Relaxed structures from a DFT study of As on Ga's site at the As core of the Frank partial of vacancy type in GaAs (F-43m)

They can include metastable forms and reference structures, such as a clean host or a free molecule. Learned potentials proposed many of the starting structures, and made any amorphous part.

The defect in the dipole's cell (As309Ga307, charge -1, net moment 1 μB), relaxed in r2SCAN:
616
Lattice="21.3215 -21.2769 -1.8854 20.0624 21.2769 1.9412 0 0 16.0337" pbc="T T T"
Ga 23.933 -14.345 0.048
As 23.965 -11.881 0.041
As 16.999 -11.641 0.048
Ga 19.345 -10.955 0.048
Ga 26.282 -11.044 0.03
Ga 12.423 -10.374 0.041
As 26.29 -8.586 0.03
As 19.38 -8.505 0.043
As 12.429 -7.912 0.027
Ga 21.702 -7.759 0.041
Ga 28.538 -7.622 0.011
As 33.076 -7.498 0.042
Ga 14.8 -7.374 0.032
Ga 7.888 -6.587 0.025
As 21.713 -5.314 0.04
As 28.517 -5.213 0.02
As 14.826 -4.936 0.016
Ga 24.012 -4.547 0.035
Ga 17.178 -4.328 0.034
As 7.96 -4.113 0.021
Ga 30.563 -3.892 0.033
As 35.283 -3.757 0.047
Ga 10.326 -3.496 -0.031
Ga 3.376 -2.953 0.008
Ga 37.64 -2.867 0.047
As 24.109 -2.113 0.034
As 17.211 -1.909 0.033
Ga 29.553 -1.707 0.027
Ga 19.537 -1.177 0.043
Ga 26.373 -1.228 0.017
As 3.544 -0.472 0.003
As 37.71 -0.368 0.037
Ga 8.509 0.206 0.043
As 19.103 -18.353 0.074
Ga 21.49 -17.589 0.075
As 21.576 -15.126 0.057
Ga 16.942 -14.107 0.059
Ga 35.273 -6.289 0.054
Ga 14.844 2.136 0.334
As 12.58 1.806 1.544
As 7.298 6.198 1.942
Ga 9.478 7.435 1.9
As 9.556 9.932 1.913
Ga 11.684 11.278 1.937
As 18.635 14.308 1.949
As 21.058 17.56 1.944
As 27.463 -11.78 2.047
As 13.541 -11.326 2.035
Ga 22.813 -11.051 2.047
Ga 15.895 -10.717 2.047
Ga 29.687 -10.638 2.022
As 22.844 -8.592 2.041
As 15.921 -8.265 2.038
As 29.76 -8.171 2.03
Ga 25.152 -7.769 2.036
Ga 18.268 -7.624 2.042
As 8.97 -7.546 2.032
Ga 11.323 -6.948 2.029
Ga 31.895 -6.805 2.041
As 25.156 -5.318 2.034
As 18.292 -5.186 2.039
As 11.328 -4.47 2.04
Ga 20.607 -4.457 2.041
Ga 27.416 -4.391 2.023
As 31.893 -4.291 2.038
Ga 13.715 -4.062 2.021
As 4.528 -3.812 2.018
Ga 6.922 -3.109 2.024
Ga 34.057 -2.951 2.041
As 20.681 -2.02 2.037
As 27.739 -1.96 2.023
As 13.71 -1.622 2.049
Ga 22.992 -1.25 2.034
As 7.179 -0.578 2.044
As 34.065 -0.318 2.029
Ga 4.813 0.326 2.01
Ga 38.962 0.442 2.032
Ga 31.879 0.988 2.02
As 22.999 1.177 2.033
Ga 25.306 1.953 2.023
As 4.935 2.826 1.981
As 32.156 3.473 2.008
Ga 7.317 3.658 1.986
Ga 34.54 4.026 2.009
As 11.857 4.08 1.976
As 25.308 4.361 2.014
As 18.569 4.523 2.032
Ga 27.651 4.933 2.01
Ga 14.047 5.211 2.036
Ga 20.849 5.307 2.016
As 34.648 6.513 1.994
As 27.725 7.367 1.993
As 14.006 7.608 1.969
As 20.852 7.747 1.986
Ga 30.103 7.874 1.992
Ga 16.273 8.547 1.976
Ga 23.165 8.492 1.987
As 30.122 10.332 1.98
As 23.197 10.936 1.972
As 16.286 10.994 1.956
Ga 25.538 11.629 1.974
Ga 18.596 11.849 1.963
As 25.583 14.079 1.961
Ga 20.979 15.101 1.954
As 22.669 -18.41 2.089
Ga 17.934 -17.5 2.076
As 25.098 -15.144 2.065
As 18.058 -15.021 2.061
Ga 20.418 -14.286 2.061
Ga 27.434 -14.278 2.061
As 20.478 -11.822 2.05
Ga 16.118 -1.07 2.054
As 16.304 1.314 2.093
Ga 18.563 2.096 2.053
As 10.666 6.791 3.92
As 15.139 14.215 3.946
As 17.505 17.583 3.939
Ga 19.879 18.391 3.942
As 19.984 20.869 3.922
As 17 -11.649 4.046
Ga 12.44 -10.389 4.032
As 26.28 -8.576 4.047
As 19.383 -8.507 4.042
As 12.454 -7.937 4.008
Ga 21.705 -7.761 4.044
Ga 28.517 -7.589 4.032
Ga 14.814 -7.359 4.04
Ga 7.87 -6.617 4.038
As 21.717 -5.315 4.041
As 28.502 -5.189 4.035
As 14.843 -4.913 4.039
Ga 24.017 -4.547 4.039
As 7.915 -4.143 4.041
Ga 30.56 -3.888 4.04
As 35.281 -3.749 4.045
Ga 3.363 -2.949 4.012
As 24.113 -2.113 4.036
As 17.259 -1.914 4.048
Ga 29.552 -1.703 4.011
Ga 19.573 -1.17 4.042
Ga 26.378 -1.232 4.034
As 3.497 -0.465 3.986
As 37.709 -0.365 4.033
Ga 1.158 0.392 3.981
As 30.539 0.496 4.029
Ga 35.361 0.504 4.02
As 26.408 1.149 4.036
As 12.889 1.623 3.98
Ga 21.885 2.018 4.044
As 8.529 2.843 4.01
As 35.615 3.037 4.015
Ga 3.737 3.656 3.98
As 28.74 4.119 4.033
As 15.223 4.487 4.034
As 21.929 4.454 4.031
Ga 31.127 4.481 4.025
Ga 24.232 5.198 4.035
Ga 17.461 5.354 4.03
As 31.209 6.941 4.001
Ga 33.572 7.488 3.996
As 24.276 7.629 3.992
As 17.443 7.782 3.981
Ga 12.787 8.151 3.98
Ga 26.615 8.289 3.976
Ga 19.738 8.592 3.989
As 12.859 10.625 3.956
As 26.647 10.724 3.972
As 19.753 11.038 3.97
Ga 29.021 11.271 3.981
Ga 15.096 11.724 3.961
Ga 22.081 11.807 3.973
As 22.132 14.263 3.961
Ga 24.489 14.991 3.966
Ga 17.459 15.11 3.951
As 19.098 -18.352 4.086
Ga 21.484 -17.588 4.093
As 21.567 -15.123 4.073
Ga 23.92 -14.341 4.072
Ga 16.941 -14.114 4.061
As 23.954 -11.876 4.058
Ga 19.346 -10.957 4.052
Ga 26.268 -11.034 4.054
As 33.071 -7.473 4.052
Ga 35.273 -6.278 4.057
Ga 17.198 -4.332 4.051
Ga 10.283 -3.613 4.141
Ga 37.638 -2.862 4.051
Ga 8.323 0.224 4.132
As 19.592 1.26 4.088
Ga 15.24 2.08 4.112
Ga 10.688 4.252 4.114
Ga 12.721 -0.755 4.204
As 10.365 -1.2 4.816
Ga 28.621 1.828 4.79
Ga 9.476 7.493 5.903
As 9.537 9.981 5.92
Ga 11.673 11.312 5.946
As 21.049 17.558 5.95
As 13.542 -11.334 6.041
Ga 15.899 -10.736 6.047
Ga 29.671 -10.608 6.026
As 15.932 -8.291 6.03
As 29.752 -8.147 6.04
As 8.976 -7.565 6.041
Ga 18.276 -7.64 6.048
Ga 11.362 -7.085 6.036
As 25.152 -5.309 6.048
As 18.309 -5.207 6.046
As 11.415 -4.658 6.042
Ga 20.618 -4.467 6.047
Ga 27.412 -4.381 6.044
As 4.486 -3.832 6.024
Ga 6.861 -3.13 6.036
As 20.69 -2.033 6.045
As 27.753 -1.953 6.04
Ga 22.996 -1.261 6.043
As 6.952 -0.584 6.035
As 34.131 -0.345 6.038
Ga 4.672 0.35 6.013
Ga 38.948 0.443 6.041
Ga 31.94 0.868 6.029
As 22.965 1.166 6.047
Ga 25.239 1.914 6.033
As 4.927 2.838 5.995
As 32.153 3.409 6.017
As 12.004 3.56 6.036
Ga 7.333 3.664 6.016
Ga 34.526 4.015 6.016
As 25.353 4.344 6.02
Ga 13.954 5.058 6.02
Ga 27.679 5.067 6.014
Ga 20.822 5.297 6.036
As 7.305 6.213 5.954
As 34.646 6.503 6
As 14.007 7.498 5.966
As 27.712 7.465 6
As 20.861 7.738 5.991
Ga 30.108 7.892 6
Ga 16.255 8.506 5.979
Ga 23.172 8.489 5.994
As 30.134 10.345 5.988
As 23.193 10.93 5.979
As 16.281 10.967 5.964
Ga 25.538 11.599 5.983
Ga 18.59 11.838 5.97
As 25.572 14.053 5.974
As 18.63 14.3 5.957
Ga 20.974 15.097 5.961
As 22.673 -18.41 6.102
Ga 17.93 -17.499 6.087
As 25.102 -15.142 6.082
As 18.052 -15.019 6.072
Ga 20.41 -14.282 6.074
Ga 27.447 -14.291 6.08
As 20.471 -11.818 6.062
As 27.462 -11.783 6.061
Ga 22.805 -11.044 6.061
As 22.838 -8.585 6.054
Ga 25.145 -7.759 6.051
Ga 31.89 -6.785 6.051
As 31.889 -4.273 6.05
Ga 13.761 -4.049 6.073
Ga 34.073 -2.961 6.051
As 13.886 -1.62 6.149
Ga 16.229 -1.06 6.084
Ga 18.481 2.102 6.11
As 18.527 4.531 6.06
As 16.183 1.341 6.207
Ga 28.62 1.83 7.264
As 10.372 -1.204 7.38
As 10.714 6.807 7.85
Ga 12.809 8.171 7.949
As 12.874 10.64 7.94
As 15.141 14.227 7.95
As 17.501 17.588 7.945
Ga 19.874 18.396 7.95
As 19.973 20.874 7.932
As 12.464 -7.991 8.04
Ga 14.828 -7.421 8.038
Ga 7.869 -6.623 8.042
As 14.881 -4.998 8.033
As 7.919 -4.153 8.03
Ga 10.296 -3.64 7.973
Ga 3.349 -2.954 8.026
Ga 29.551 -1.701 8.048
Ga 26.377 -1.227 8.037
As 3.458 -0.469 8.015
Ga 8.294 0.176 7.988
Ga 1.137 0.393 8.005
As 30.538 0.498 8.029
As 26.409 1.153 8.032
As 8.572 2.796 8.012
As 35.612 3.037 8.024
Ga 3.748 3.658 8.001
As 28.739 4.125 8.001
As 21.938 4.45 8.032
Ga 31.127 4.48 8.006
Ga 24.237 5.196 8.007
As 31.209 6.938 8.002
Ga 33.572 7.483 7.999
As 24.272 7.626 8.004
As 17.447 7.766 7.981
Ga 26.611 8.28 8.021
Ga 19.74 8.578 7.988
As 26.641 10.712 7.998
As 19.749 11.027 7.975
Ga 29.014 11.257 7.993
Ga 15.105 11.738 7.96
Ga 22.075 11.796 7.981
As 22.118 14.251 7.969
Ga 24.471 14.974 7.972
Ga 17.46 15.116 7.957
As 19.096 -18.352 8.095
Ga 21.481 -17.588 8.099
As 21.565 -15.123 8.082
Ga 23.918 -14.34 8.081
Ga 16.94 -14.109 8.074
As 23.952 -11.875 8.068
As 16.999 -11.646 8.06
Ga 19.343 -10.955 8.066
Ga 26.265 -11.03 8.06
Ga 12.436 -10.431 8.054
As 26.278 -8.573 8.057
As 19.381 -8.505 8.06
Ga 21.702 -7.757 8.059
Ga 28.519 -7.594 8.053
As 33.072 -7.474 8.054
Ga 35.275 -6.279 8.068
As 21.715 -5.312 8.059
As 28.502 -5.192 8.053
Ga 24.014 -4.543 8.055
Ga 17.217 -4.356 8.057
Ga 30.558 -3.887 8.059
As 35.282 -3.749 8.063
Ga 37.64 -2.862 8.064
As 24.112 -2.11 8.054
As 17.309 -1.941 8.073
Ga 19.607 -1.187 8.067
Ga 12.698 -0.652 8.118
As 37.711 -0.365 8.056
Ga 35.362 0.504 8.052
As 19.629 1.244 8.078
Ga 21.909 2.016 8.065
As 15.105 4.493 8.093
Ga 17.384 5.334 8.061
Ga 14.994 2.093 8.249
Ga 10.779 4.196 8.156
As 12.627 1.702 8.852
Ga 9.487 7.525 9.813
As 14.088 7.642 9.948
As 9.534 10 9.906
Ga 11.682 11.31 9.934
Ga 29.688 -10.646 10.044
As 8.966 -7.569 10.046
Ga 11.34 -7.035 10.013
As 11.364 -4.6 9.998
Ga 13.744 -4.146 10.015
As 4.495 -3.84 10.025
Ga 6.879 -3.147 10.031
As 13.82 -1.752 10.023
As 7.039 -0.634 10.001
As 34.067 -0.317 10.048
Ga 4.747 0.317 9.993
Ga 31.879 0.988 10.038
As 4.962 2.818 10.002
As 32.155 3.472 10.026
Ga 7.392 3.596 10.021
Ga 34.539 4.025 10.027
As 25.309 4.358 10.03
As 18.544 4.516 10.043
Ga 27.652 4.928 10.027
Ga 20.83 5.3 10.029
As 7.349 6.178 9.955
As 34.646 6.511 10.012
As 27.721 7.36 10.011
As 20.845 7.739 10.005
Ga 30.099 7.865 10.009
Ga 23.158 8.481 10.006
Ga 16.332 8.569 9.979
As 30.123 10.319 9.997
As 23.187 10.924 9.989
As 16.306 11.012 9.968
Ga 25.527 11.611 9.991
Ga 18.61 11.857 9.977
As 25.566 14.057 9.978
As 18.635 14.312 9.964
Ga 20.975 15.1 9.97
As 21.04 17.559 9.959
As 22.677 -18.415 10.102
Ga 17.93 -17.499 10.097
As 25.111 -15.153 10.077
As 18.051 -15.019 10.083
Ga 20.41 -14.284 10.084
Ga 27.455 -14.295 10.052
As 20.47 -11.819 10.073
As 27.466 -11.791 10.059
As 13.543 -11.341 10.066
Ga 22.804 -11.046 10.071
Ga 15.899 -10.736 10.066
As 22.836 -8.587 10.065
As 15.931 -8.293 10.057
As 29.761 -8.177 10.054
Ga 25.144 -7.762 10.062
Ga 18.272 -7.635 10.067
Ga 31.895 -6.806 10.062
As 25.151 -5.312 10.061
As 18.305 -5.199 10.074
Ga 20.616 -4.462 10.068
Ga 27.41 -4.383 10.059
As 31.893 -4.292 10.06
Ga 34.057 -2.95 10.061
As 20.7 -2.026 10.08
As 27.736 -1.955 10.056
Ga 23.004 -1.253 10.066
Ga 16.158 -1.109 10.054
Ga 38.957 0.442 10.06
As 23.007 1.174 10.076
As 16.288 1.288 10.121
Ga 25.311 1.951 10.052
Ga 18.542 2.087 10.079
Ga 13.991 5.248 10.124
As 11.574 4.744 10.558
As 10.295 -1.27 11.195
As 12.775 1.492 11.325
As 10.838 6.863 11.719
Ga 12.545 -0.849 11.924
Ga 12.887 8.254 11.934
As 12.888 10.69 11.948
As 12.446 -7.945 12.036
Ga 7.857 -6.624 12.05
As 14.848 -4.972 12.046
As 7.902 -4.165 12.046
Ga 10.259 -3.56 11.967
Ga 3.366 -2.96 12.029
Ga 29.553 -1.708 12.031
As 3.521 -0.478 12.019
Ga 8.366 0.027 12.029
Ga 1.18 0.386 12.014
As 30.541 0.492 12.048
Ga 35.36 0.504 12.044
Ga 15.05 2.094 12.041
As 8.562 2.576 12.024
As 35.611 3.038 12.036
Ga 3.75 3.641 11.99
As 21.923 4.445 12.038
Ga 31.125 4.479 12.043
Ga 24.226 5.189 12.048
Ga 17.441 5.337 12.048
As 31.207 6.937 12.02
Ga 33.571 7.478 12.02
As 24.265 7.619 12.012
As 17.435 7.768 12.004
Ga 26.605 8.276 11.994
Ga 19.73 8.578 12.013
As 26.635 10.707 11.989
As 19.744 11.025 11.988
Ga 29.008 11.255 11.996
Ga 15.126 11.752 11.972
Ga 22.07 11.793 11.992
As 15.149 14.232 11.961
As 22.115 14.247 11.977
Ga 24.468 14.969 11.982
Ga 17.467 15.118 11.968
As 17.505 17.588 11.957
Ga 19.876 18.393 11.964
As 19.978 20.87 11.958
As 19.101 -18.353 12.102
Ga 21.489 -17.593 12.104
As 21.572 -15.127 12.087
Ga 23.928 -14.346 12.08
Ga 16.937 -14.113 12.086
As 23.957 -11.88 12.073
As 16.995 -11.649 12.076
Ga 19.341 -10.958 12.077
Ga 26.272 -11.039 12.063
Ga 12.433 -10.392 12.059
As 26.282 -8.581 12.063
As 19.379 -8.509 12.073
Ga 21.7 -7.761 12.07
Ga 28.526 -7.606 12.06
As 33.076 -7.491 12.066
Ga 14.814 -7.4 12.058
Ga 35.275 -6.283 12.075
As 21.714 -5.317 12.072
As 28.508 -5.202 12.06
Ga 24.013 -4.547 12.066
Ga 17.188 -4.337 12.074
Ga 30.562 -3.893 12.065
As 35.283 -3.753 12.063
Ga 37.64 -2.864 12.073
As 24.111 -2.114 12.071
As 17.246 -1.917 12.082
Ga 19.558 -1.175 12.073
Ga 26.374 -1.231 12.064
As 37.71 -0.366 12.06
As 26.412 1.148 12.063
As 19.548 1.255 12.124
Ga 21.852 2.012 12.072
As 28.739 4.115 12.05
As 15.188 4.488 12.068
Ga 11.037 3.041 12.211
Ga 28.625 1.826 12.811
Ga 9.533 7.321 13.847
As 7.332 6.134 13.917
As 9.593 9.863 13.871
Ga 29.728 -10.713 14.019
As 29.781 -8.225 14.04
Ga 11.331 -7.006 14.03
As 11.33 -4.567 14.001
Ga 13.695 -4.104 14.029
As 4.505 -3.834 14.038
As 13.741 -1.674 13.971
Ga 4.798 0.301 14.02
Ga 31.94 0.866 14.048
As 4.955 2.803 13.987
As 32.152 3.408 14.036
Ga 7.369 3.57 13.986
Ga 34.524 4.016 14.039
As 25.348 4.342 14.036
Ga 13.892 5.02 14.048
Ga 27.676 5.062 14.031
Ga 20.819 5.278 14.043
As 34.643 6.504 14.027
As 13.979 7.479 13.963
As 27.708 7.459 14.017
As 20.842 7.723 14.017
Ga 30.103 7.889 14.017
Ga 16.234 8.486 14.001
Ga 23.156 8.477 14.016
As 30.127 10.34 14.005
As 23.182 10.917 13.998
As 16.274 10.954 13.982
Ga 11.685 11.286 13.955
Ga 25.526 11.588 13.999
Ga 18.583 11.829 13.989
As 25.56 14.037 13.985
As 18.626 14.294 13.975
Ga 20.97 15.091 13.98
As 21.049 17.553 13.968
As 22.684 -18.415 14.108
Ga 17.933 -17.499 14.104
As 25.122 -15.156 14.077
As 18.054 -15.019 14.091
Ga 20.414 -14.285 14.088
Ga 27.472 -14.306 14.053
As 20.474 -11.821 14.08
As 27.48 -11.805 14.055
As 13.533 -11.317 14.074
Ga 22.809 -11.048 14.076
Ga 15.893 -10.728 14.078
As 22.84 -8.59 14.072
As 15.919 -8.283 14.071
Ga 25.148 -7.766 14.067
As 8.964 -7.56 14.055
Ga 18.264 -7.635 14.074
Ga 31.896 -6.815 14.069
As 25.155 -5.315 14.067
As 18.291 -5.201 14.075
Ga 20.603 -4.466 14.072
Ga 27.415 -4.386 14.062
As 31.897 -4.296 14.066
Ga 6.889 -3.135 14.057
Ga 34.074 -2.97 14.069
As 20.667 -2.032 14.078
As 27.754 -1.957 14.06
Ga 22.977 -1.262 14.07
Ga 16.098 -1.042 14.059
As 7.116 -0.629 14.085
As 34.128 -0.35 14.057
Ga 38.961 0.442 14.065
As 22.955 1.164 14.062
Ga 25.232 1.913 14.051
Ga 18.329 2.078 14.11
As 18.526 4.506 14.058
As 15.964 1.359 14.203
As 12.156 3.307 14.325
As 10.482 -1.135 15.327
Ga 28.622 1.828 15.283
Ga 10.662 4.295 15.906
As 10.67 6.8 15.905
As 12.749 -0.528 15.975
Ga 1.192 0.386 16.022
As 30.538 0.494 16.046
As 26.409 1.152 16.044
As 8.55 2.843 16.036
As 35.614 3.035 16.042
Ga 3.759 3.64 15.989
As 28.737 4.124 16.02
As 21.935 4.447 16.046
Ga 31.125 4.482 16.023
Ga 24.235 5.193 16.023
As 31.207 6.941 16.02
Ga 33.567 7.494 16.025
As 24.27 7.623 16.022
As 17.421 7.759 16.013
Ga 12.803 8.141 15.96
Ga 26.609 8.281 16.038
Ga 19.72 8.576 16.012
As 12.864 10.616 15.964
As 26.638 10.714 16.014
As 19.743 11.024 15.996
Ga 29.009 11.263 16.008
Ga 15.096 11.726 15.977
Ga 22.071 11.795 16
As 15.139 14.218 15.969
As 22.12 14.25 15.986
Ga 24.475 14.975 15.985
Ga 17.459 15.111 15.975
As 17.506 17.585 15.965
Ga 19.883 18.391 15.97
As 19.994 20.869 15.961
Ga 35.362 0.503 16.068
As 19.575 1.252 16.055
Ga 21.872 2.013 16.06
As 15.169 4.506 16.065
Ga 17.437 5.325 16.067
